Formula & Space group & System & Method & Remark & Result & observed \\
\hline
hexagonal WNbSe$_{4}$ & P$\bar{6}$m2 & - & DFT (PBE) & - & density of states within about 0.2 eV of the Fermi level 0.460 states/eV per atom & - \\
rhombohedral CuIn & R$\bar{3}$m & - & DFT (r2SCAN) & doubtful & mean Fermi velocity 11.04 10⁵ m/s & - \\
hexagonal ordered Ta$_{0.5}$Nb$_{0.5}$N & P$\bar{6}$2m & - & DFT (PBE) & - & density of states within about 0.4 eV of the Fermi level 0.087 states/eV per atom & - \\
tetragonal GaBP$_{2}$ & P$\bar{4}$m2 & - & PET-OMAD-S (machine-learned potential) & without LO-TO splitting & highest zone-center phonon 663 cm-1 & - \\
NiCoIn & P63/mmc & at 16 GPa & DFT (PBE) & - & change in volume -9.297 % & - \\
orthorhombic Li$_{2}$MnNbO$_{4}$ & Imma & +1.5% biaxial strain parallel to (010) & DFT (PBE) & - & lattice constant a 5.957 Å; lattice constant b 6.094 Å; lattice constant c 9.092 Å; density 4.542 g/cm³; mean distance to the nearest neighbour 2.088 Å; shortest distance from O to its first shell of neighbours 2.015 Å & - \\
orthorhombic Nb$_{2}$WMoS$_{8}$ & Pmm2 & - & optB88-vdW & doubtful & density of states within about 0.4 eV of the Fermi level 0.448 states/eV per atom & - \\
smithsonite (zinc carbonate) & R$\bar{3}$c & +0.8% biaxial strain parallel to (0001) & DFT (r2SCAN) & - & computed band gap 4.42 eV & - \\
HfTe2 & Fd-3m & - & PET-OMAD-S (machine-learned potential) & without LO-TO splitting & highest zone-center phonon 173 cm-1 & - \\
cubic Pt$_{2}$AlO$_{4}$ & Fd$\bar{3}$m & - & DFT (r2SCAN) & - & formation energy -0.80 eV/atom & - \\
rhombohedral K$_{3}$NaCrCl$_{6}$ & R$\bar{3}$m & under 4 GPa pressure & DFT (r2SCAN) & - & volume 24.5 Å³/atom & - \\
cubic caesium lead iodide & Pm$\bar{3}$m & in the unit cell of CsPbBr$_{3}$ & DFT (PBEsol) & - & hole mass (harmonic mean over directions) 0.033 m_e; shear modulus (Hill average) 12.28 GPa; Young's modulus (Hill average) 33.31 GPa; elastic constant C11 92.63 GPa; elastic constant C12 11.48 GPa & - \\
beta′-MgAg & - & - & optB88-vdW & - & computed band gap 0.00 eV & band gap 0 eV (metallic, no gap) \\
AlAg & C2/m & +1% biaxial strain in the (100) plane & optB88-vdW & - & density of states within about 0.2 eV of the Fermi level 0.370 states/eV per atom; mean Fermi velocity 9.644 10⁵ m/s & - \\
GdCrB4 & Pbam & - & PBE+U & - & largest spin moment on one atom 6.860 μB & - \\
trigonal ZrTaNb$_{4}$N$_{6}$ & P3m1 & -1.5% biaxial strain parallel to (0001) & DFT (PBEsol) & - & volume 10.4 Å³/atom & - \\